Ba2GaNbO6 (space group Pmm2, no. 25) was studied in DFT (PBE), where its density equals 6.486 g/cm³, its mean distance to the nearest neighbour equals 2.141 Å, its lattice constant a equals 4.050 Å, its lattice constant b equals 8.259 Å, its lattice constant c equals 4.082 Å and its mean distance from the Nb site to its 5 nearest neighbours equals 1.984 Å. A 2D slab of GeS was studied in DFT-LDA, where its hole mass (harmonic mean over directions) equals 0.210 m_e and its mean in-plane Young's modulus of the sheet equals 32.82 N/m. Within DFT (PBEsol), Mo2GaC MAX phase (space group P63/mmc) (-1.6% uniaxial strain along [1-100]) is found to have a mean transverse strain of 0.448 %. Within SCAN, ordered AlP0.8As0.2 (space group Cm, no. 8) is found to have a hole mass (harmonic mean over directions) of 0.380 m_e. Tl8SeS4Te3 (space group Cmm2) was studied in DFT (PBEsol), where its density equals 8.226 g/cm³, its mean distance to the nearest neighbour equals 2.823 Å, its lattice constant a equals 6.970 Å, its lattice constant b equals 11.45 Å, its lattice constant c equals 11.26 Å and its mean distance from the Tl site to its first shell of neighbours equals 3.403 Å. Within DFT (PBEsol), TiPtIr2Si4 (space group Pm, no. 6) is found to have a density of 10.40 g/cm³, a mean distance to the nearest neighbour of 2.425 Å, a lattice constant a of 5.423 Å, a lattice constant b of 3.565 Å, a lattice constant c of 6.112 Å and a β of the conventional cell of 90.41 °. MgCu7S6Se2 (space group P3m1, no. 156) was studied in DFT-LDA, where its density of states within about 0.4 eV of the Fermi level equals 0.718 states/eV per atom. kalsilite (KAlSiO4) (space group P63) was studied in GLLB-SC, where its electron effective mass equals 0.54 electron masses.